DFT results

## amorphous 1:4:1 indium-gallium-zinc oxide, O atom (bonded to 1 In and 2 Ga; to 3 Ga without the defect; 2.86 Å from the defect) at an O vacancy (charge +2; the missing O was bonded to 1 In and 2 Ga; nearest metals In at 1.8 Å, Ga at 2.2 Å, Ga at 2.5 Å, In at 3.2 Å and Ga at 3.5 Å)
HSE06 on r2SCAN geometries results
remark: such values missed their lab check; a learned potential made the glass; includes a lasting rearrangement of the glass
C_Q(¹⁷O): 6.35 MHz

## amorphous ternary oxide containing indium and zinc in a mole ratio of 1 to 2, Zn atom (with a share of the trapped electrons; neighbours O at 1.93 and 2.00 Å; nearest metal Zn at 2.55 Å; 1.6 Å from the defect) at an O vacancy holding one H (charge -1; as H on metal; the missing O was bonded to 4 Zn; nearest metals Zn at 1.6 Å, Zn at 1.6 Å, Zn at 1.8 Å, Zn at 2.1 Å and Zn at 3.3 Å)
LAK ΔSCF on r2SCAN geometries results
remark: not checked against measurements; a learned potential made the glass; it may ionize in a larger cell; metals trap two of the electrons, and in HSE06 such forms are almost never as stable as charge +1; without the cell's charged background, about 0.2 eV higher per unit of positive charge
core-electron binding energy shift ΔCEBE of Zn 2p from the Zn mean in the defect-free film: 0.38 eV